DFT results

compound, space group, system, theory, remark, result
trigonal AlBN2(11-20), "P3m1, No. 156", 7.1-Å-thick slab, PBE, -, electron affinity 2.53 eV
orthorhombic ordered Ge0.5Sn0.5O2, "Cmmm, No. 65", "Sb_{Ge} center, site fraction 1/4", LDA, -, calculated widest gap near the Fermi level 0.243 eV; calculated gap between filled and empty levels 0.000 eV
TaWSi4, -, "(010) thin film, t_film ≈ 8 Å, surface ∥ parent {001}_tet, Al replacing the outermost Si", LDA (VWN), -, calculated band gap 0.00 eV
cubic TiNi5, "F-43m, No. 216", "neutral Vac_{Ti} center, 24 atoms per supercell", LDA, -, density of states within about 0.4 eV of the Fermi level 1.344 states/eV per atom
rhombohedral PdNiSi4, "R-3m, No. 166", -, SCAN, -, density of states within about 0.4 eV of the Fermi level 0.298 states/eV per atom
monoclinic ordered W0.5Mo0.5S1.5Se0.5, "Cm, No. 8", "isolated sheet, 1 layer thick", r2SCAN+D3(BJ), -, mean distance to the nearest neighbour 2.420 Å; height between the outermost atoms 3.268 Å; lattice constant a 3.206 Å; lattice constant b 5.547 Å
MgCdSSe, Pmm2, "neutral Mg vacancy (site 1 of 3), 24-atom cell, from the pure elements", vdW-DF, doubtful: it includes the strain energy of another functional's geometry, formation energy 4.32 eV
trigonal VCrMo2N4(11-20), "P-3m1, No. 164", 5.6-Å-thick slab, PBE, doubtful, density of states within about 0.2 eV of the Fermi level 0.684 states/eV per atom